DFT-r2SCAN predicts that Ta2CrRu (P4/mmm) has a C11 of 474 GPa, a C12 of 151 GPa, a C13 of 149 GPa, a C33 of 475 GPa, a C44 of 84.2 GPa and a C66 of 92.1 GPa.
r²SCAN+rVV10 predicts that the lanthanum ytterbium selenide LaYbSe3 (Cmcm, No. 63) has a C44 of 25.1 GPa, a C55 of 28.6 GPa and a C66 of 31.8 GPa.
DFT-r2SCAN predicts that the Y-Sc-Ir-Ga compound YScIr2Ga4 (Amm2, No. 38) has a C11 of 130 GPa, a C12 of 121 GPa, a C13 of 79.7 GPa, a C22 of 217 GPa, a C23 of 92.4 GPa and a C33 of 189 GPa.
DFT-r2SCAN predicts that BaMg5Si2 (Immm) has a C11 of 92.8 GPa, a C12 of 19.7 GPa, a C13 of 24.4 GPa, a C22 of 103 GPa, a C23 of 18.1 GPa and a C33 of 93.1 GPa.
DFT-r2SCAN predicts that the Nb-Pt-Ga compound Nb6PtGa (Pm-3, No. 200) has a C11 of 342 GPa, a C12 of 121 GPa and a C44 of 65.9 GPa.
DFT-r2SCAN gives the gadolinium iron boride GdFeB4 (Pbam, No. 55) a C44 of 164 GPa, a C55 of 169 GPa and a C66 of 216 GPa.
r²SCAN+rVV10 gives C6H6KNaO7 (P-1, No. 2) a C45 of 14.7 GPa, a C46 of 11.5 GPa and a C56 of 9.4 GPa.
DFT-r2SCAN predicts that Hf3N4 (C2/m) has a C44 of 128 GPa, a C55 of 127 GPa, a C66 of 105 GPa, a C15 of -9.7 GPa, a C25 of -7.6 GPa and a C35 of -1.1 GPa.
DFT-r2SCAN gives the Mg-Rh-In compound Mg4Rh2In5 (P2/m, No. 10) a C46 of 4.7 GPa.
DFT-r2SCAN gives YWO4Br (C2/m) (remark: elastically unstable) a C46 of 5.9 GPa.
DFT-r2SCAN predicts that the gadolinium zirconium oxide Gd4Zr3O12 (P-1, No. 2) has a C24 of 8.5 GPa, a C25 of -6.5 GPa, a C26 of -1.5 GPa, a C34 of 15.6 GPa, a C35 of -3.8 GPa and a C36 of -4.1 GPa.
DFT-r2SCAN predicts that C-type AlP3O9 (Cc) has a C46 of -1.4 GPa.
DFT-r2SCAN predicts that the Sr-In-Ga compound SrInGa (C2/m, No. 12) has a C11 of 82.5 GPa, a C12 of 21.4 GPa, a C13 of 18.3 GPa, a C22 of 78.4 GPa, a C23 of 32.6 GPa and a C33 of 81.7 GPa.
DFT-r2SCAN predicts that Ag3SbS4 (I-42m, No. 121) has a C11 of 62.5 GPa, a C12 of 49.5 GPa, a C13 of 49.1 GPa, a C33 of 63.8 GPa, a C44 of 15.9 GPa and a C66 of 18.8 GPa.
DFT-r2SCAN gives CaTiO3 (Imma) a C11 of 342 GPa, a C12 of 89.8 GPa, a C13 of 126 GPa, a C22 of 348 GPa, a C23 of 113 GPa and a C33 of 389 GPa.
DFT-r2SCAN predicts that BiSc4PSe2 (P2/m, No. 10) has a C46 of 16.8 GPa.
DFT-r2SCAN gives LiCl·H2O (Cmcm, No. 63) a C44 of 20.9 GPa, a C55 of 19.0 GPa and a C66 of 13.8 GPa.
DFT-r2SCAN gives the Hf-Pd compound Hf3Pd5 (P4/mmm, No. 123) a C11 of 220 GPa, a C12 of 168 GPa, a C13 of 123 GPa, a C33 of 275 GPa, a C44 of 55.0 GPa and a C66 of 98.0 GPa.
r²SCAN+U gives Ba4YFe3O12 (P-1) a C44 of 43.2 GPa, a C55 of 5.2 GPa, a C66 of 58.6 GPa, a C14 of 14.3 GPa, a C15 of -2.1 GPa and a C16 of 0.3 GPa.
r²SCAN+rVV10 gives SrCuScTe3 (Cmcm) a C11 of 99.5 GPa, a C12 of 32.7 GPa, a C13 of 20.7 GPa, a C22 of 70.2 GPa, a C23 of 27.9 GPa and a C33 of 90.2 GPa.
r²SCAN+rVV10 predicts that the cesium tin sulfide Cs2SnS3 (C2/m, No. 12) has a C11 of 28.0 GPa, a C12 of 5.6 GPa, a C13 of 14.3 GPa, a C22 of 36.9 GPa, a C23 of 7.3 GPa and a C33 of 40.7 GPa.
DFT-r2SCAN gives the hafnium nickel germanide HfNi6Ge4 (P-6m2, No. 187) a C11 of 248 GPa, a C12 of 150 GPa, a C13 of 140 GPa, a C33 of 271 GPa and a C44 of 76.8 GPa.
DFT-r2SCAN predicts that BaSr5O6 (C2/m) has a C46 of 4.9 GPa.
DFT-r2SCAN predicts that the magnesium tin oxide MgSn2O5 (Cmcm, No. 63) has a C11 of 253 GPa, a C12 of 120 GPa, a C13 of 93.6 GPa, a C22 of 276 GPa, a C23 of 78.3 GPa and a C33 of 263 GPa.